First-principles data

r²SCAN run on HfPdZn₂ intermetallic in F-43m, (110) slab, 6.7-Å-thick slab finished: work function = 4.15 eV